First-principles data

KPbCeBr6 (space group P-31c) | r2SCAN+U | formation energy: -1.80 eV per atom
Ba₅PuN₄F₂ (space group Amm2) | r²SCAN | nearest neighbours (Pu–N): 2.20 Å | nearest neighbours (Ba–N): 2.55 Å | nearest neighbours (Ba–F): 2.72 Å
La<sub>4</sub>CBiSb (space group Cmcm, orthorhombic) | r2SCAN+rVV10 | elastic constant (C11): 92.2 GPa | elastic constant (C12): 49.6 GPa | elastic constant (C13): 22.6 GPa | elastic constant (C22): 89.5 GPa | elastic constant (C23): 48.7 GPa | elastic constant (C33): 96.2 GPa
Y<sub>7</sub>Ni<sub>16</sub> (space group I-42m, tetragonal) | r²SCAN | magnetisation: 0.025 T | spin polarisation at Fermi level: -19 %
Cr<sub>3</sub>GaC (space group Pm-3m, cubic) | r²SCAN | formation energy: 0.00 eV per atom
Mg4Ag (space group R-3m) | r²SCAN | absorption of a small sphere in water (400 to 700 nm): 6.1 μm²/μm³ | absorption of a small sphere in water (700 to 1350 nm): 0.99 μm²/μm³
C<sub>15</sub>H<sub>14</sub>N<sub>2</sub> (space group Fdd2, orthorhombic) | r2SCAN+rVV10 | calculated least direct gap: 2.29 eV
C<sub>7</sub>H<sub>11</sub>N<sub>3</sub>O<sub>4</sub> (space group P2<sub>1</sub>, monoclinic) | r2SCAN+rVV10 | electrons per atom (filled shells, C 2p): 2.6 | band centre from the valence band top (filled shells, C 2p): -5.06 eV | electrons per atom (filled shells, H 1s): 0.7 | band centre from the valence band top (filled shells, H 1s): -5.13 eV | electrons per atom (filled shells, O 2p): 4.5 | band centre from the valence band top (filled shells, O 2p): -3.63 eV
KSrTiBr<sub>6</sub> (space group Cc, monoclinic) | r2SCAN+U+rVV10 shifted to the HSE06 gap | refractive index at long wavelengths: 1.88 | electronic permittivity: 3.55 | refractive index at 589 nm: 1.94 | birefringence at long wavelengths: 0.039 | birefringence at 589 nm: 0.046 | onset of direct absorption at 1 per μm: 2.72 eV
EuZnIO<sub>6</sub> (space group P312, trigonal) | r²SCAN | electrons per atom (filled shells, Eu 5d): 1.1 | band centre from the valence band top (filled shells, Eu 5d): -3.42 eV | electrons per atom (filled shells, Eu 4f): 6.2 | band centre from the valence band top (filled shells, Eu 4f): -1.11 eV | electrons per atom (filled shells, Zn 3d): 9.9 | band centre from the valence band top (filled shells, Zn 3d): -4.13 eV
La<sub>2</sub>Ir<sub>4</sub>AuGe<sub>3</sub> (space group P-4m2, tetragonal) | r²SCAN | shear modulus: 42.0 GPa | Young's modulus: 116 GPa | Poisson ratio: 0.38 | density: 12.7 g/cm³ | hydrostatic bulk modulus: 160 GPa | universal anisotropy index: 0.10
olivine-type NaGdGeO<sub>4</sub> | r²SCAN | electrons per atom (filled shells, Gd 5d): 1.1 | band centre from the valence band top (filled shells, Gd 5d): -2.21 eV | electrons per atom (filled shells, Gd 4f): 7.1 | band centre from the valence band top (filled shells, Gd 4f): -1.83 eV | electrons per atom (filled shells, Ge 4s): 0.6 | band centre from the valence band top (filled shells, Ge 4s): -6.06 eV
Mn<sub>4</sub>AuAlC<sub>2</sub> (space group P-6m2, hexagonal) | r²SCAN | nearest neighbours (Mn–C): 1.99 Å | nearest neighbours (Mn–Al): 2.68 Å | nearest neighbours (Mn–Au): 2.79 Å
C<sub>10</sub>H<sub>8</sub>N<sub>6</sub>Se<sub>2</sub>Zn (space group Cmce, orthorhombic) | r2SCAN+rVV10 | electrons per atom (filled shells, H 1s): 0.6 | band centre from the valence band top (filled shells, H 1s): -6.34 eV | electrons per atom (filled shells, Se 4p): 4.3 | band centre from the valence band top (filled shells, Se 4p): -1.24 eV
La<sub>2</sub>Ni<sub>3</sub>PdGe<sub>4</sub> (space group P-4m2, tetragonal) | r²SCAN | absorption of a small sphere in water (400 to 700 nm): 20 μm²/μm³ | absorption of a small sphere in water (700 to 1350 nm): 7.4 μm²/μm³
InCrS<sub>2</sub> (space group Cm, monoclinic) | r²SCAN | formation energy: -0.80 eV per atom